First-principles data

Fm-3m TaN(100) on P4/mbm RbAlF4(100), fit 2 by r2SCAN+rVV10 -> shortest distance across 2.18 Å, interface dipole 1.27 eV